Calculated properties

c-Si, substitutional Te dopant next to a lattice vacancy, charge -1, spin 1/2, about Cs symmetry, nucleus: Si with 4 Si at 2.36 to 2.39 Å, 4.05 Å from the atom with the most spin, mean of 2 alike
functional: HSE
∫(ρ↑ − ρ↓) dV over the atom's Voronoi cell: 0.032 electrons
l = 0 projected spin population in the atom's PAW sphere: 0.003 electrons
local p-channel spin population (PAW-sphere projection): 0.011 electrons
d contribution to the site's PAW-sphere spin magnetisation: 0.001 electrons

β-SiC, O-on-C substitution, 3C polytype, charge +1, spin 1/2, about Td symmetry, nucleus: Si with 4 C at 1.87 to 1.89 Å, 3.09 Å from the atom with the most spin, mean of 12 alike
functional: HSE
remark: the cell is far too small for this state
∫(ρ↑ − ρ↓) dV over the atom's Voronoi cell: 0.010 electrons
local p-channel spin population (PAW-sphere projection): 0.002 electrons
d contribution to the site's PAW-sphere spin magnetisation: 0.001 electrons

zinc-blende SiGe in F-43m, interstitial Cu, an ordered alloy, charge 0, spin 1/2, about Td symmetry, nucleus: Ge with 4 Si at 2.40 to 2.43 Å and 1 Cu at 2.80 Å, 2.8 Å from the atom with the most spin, mean of 6 alike
functional: DD-PBE0 on HSE06 geometries
remark: probably depends on the cell's size
∫(ρ↑ − ρ↓) dV over the atom's Voronoi cell: 0.009 electrons

baddeleyite-type HfO2, Mo-on-Hf substitution, charge +1, spin 1/2, about C1 symmetry, nucleus: Mo with 7 O at 1.89 to 2.26 Å, part of the defect and with the most spin
functional: HSE
∫(ρ↑ − ρ↓) dV over the atom's Voronoi cell: 0.827 electrons
l = 0 projected spin population in the atom's PAW sphere: 0.003 electrons
local p-channel spin population (PAW-sphere projection): 0.001 electrons
d contribution to the site's PAW-sphere spin magnetisation: 0.769 electrons
f-orbital spin population in the atom's PAW sphere: 0.001 electrons

beta-Si3N4, Mg-on-Si substitution next to a N vacancy, charge -2, spin 1/2, on the N site with 3 Si at a mean 1.73 Å, about Cs symmetry, nucleus: Si with 3 N at 1.77 to 1.78 Å, 2.95 Å from the atom with the most spin
functional: DD-PBE0 on HSE06 geometries
∫(ρ↑ − ρ↓) dV over the atom's Voronoi cell: 0.284 electrons

Si2N2O in Cmc21, No. 36, Al-on-Si substitution next to a N vacancy, charge -1, spin 1/2, about C1 symmetry, nucleus: Si with 1 O at 1.65 Å and 2 N at 1.74 to 1.76 Å, with the most spin
functional: DD-PBE0 on HSE06 geometries
∫(ρ↑ − ρ↓) dV over the atom's Voronoi cell: 0.317 electrons

rutile TiO2 in P42/mnm, No. 136, Al-on-Ti substitution, charge +1, spin 1, about Cs symmetry, nucleus: Al with 6 O at 1.87 to 1.95 Å, part of the defect, 1.95 Å from the atom with the most spin
functional: PBEsol on HSE06 geometries
∫(ρ↑ − ρ↓) dV over the atom's Voronoi cell: -0.009 electrons

rutile GeO2, Cu-on-Ge substitution, charge -1, spin 1, about D2h symmetry, nucleus: Cu with 6 O at 1.94 to 1.96 Å, part of the defect and with the most spin
functional: PBEsol on HSE06 geometries
∫(ρ↑ − ρ↓) dV over the atom's Voronoi cell: 0.976 electrons

α-quartz SiO2 in P3221, No. 154, interstitial Ag, charge +2, spin 1/2, about C2 symmetry, nucleus: Si with 4 O at 1.57 to 1.69 Å, 2.88 Å from the atom with the most spin, mean of 2 alike
functional: r2SCAN on HSE06 geometries
∫(ρ↑ − ρ↓) dV over the atom's Voronoi cell: -0.003 electrons

wurtzite GaN, Cr-on-Ga substitution, charge +1, spin 1, about C3v symmetry, nucleus: Cr with 4 N at 1.87 to 1.88 Å, part of the defect and with the most spin
functional: PBEsol on HSE06 geometries
∫(ρ↑ − ρ↓) dV over the atom's Voronoi cell: 1.851 electrons

ZB InP, In vacancy, charge 0, spin 1/2, about Cs symmetry, nucleus: In with 4 P at 2.56 to 2.57 Å, 4.36 Å from the atom with the most spin, mean of 2 alike
functional: HSE
remark: a lower, rearranged state exists; the state is in doubt
∫(ρ↑ − ρ↓) dV over the atom's Voronoi cell: 0.021 electrons
l = 0 projected spin population in the atom's PAW sphere: 0.008 electrons
local p-channel spin population (PAW-sphere projection): 0.010 electrons
d contribution to the site's PAW-sphere spin magnetisation: 0.003 electrons

rutile SnO2, Mg-on-Sn substitution, charge +1, spin 3/2, about Cs symmetry, nucleus: Sn with 6 O at 2.00 to 2.18 Å, 2.18 Å from the atom with the most spin, mean of 2 alike
functional: PBEsol on HSE06 geometries
remark: a lower, rearranged state exists; the ground state is unsure; not a gapped ground state in this method
∫(ρ↑ − ρ↓) dV over the atom's Voronoi cell: -0.007 electrons

zinc-blende GaP, Ga vacancy, charge -2, spin 1/2, about C3v symmetry, nucleus: P with 3 Ga at 2.35 to 2.36 Å, with the most spin
functional: r2SCAN on HSE06 geometries
∫(ρ↑ − ρ↓) dV over the atom's Voronoi cell: 0.579 electrons

α-Al2O3, Zr-on-Al substitution, charge 0, spin 1/2, about C1 symmetry, nucleus: Zr with 6 O at 1.99 to 2.19 Å, part of the defect and with the most spin
functional: r2SCAN on HSE06 geometries
∫(ρ↑ − ρ↓) dV over the atom's Voronoi cell: 0.697 electrons